First-principles data

Formula	Space group	Theory	Remark	Highest-frequency Γ mode without LO–TO splitting [1/cm]
Ta4TiC5	R-3m	PET-OMat-S (machine-learned potential)	without LO-TO splitting	650
Rb2PbBr2I2	I4/mmm	WC	without LO-TO splitting	150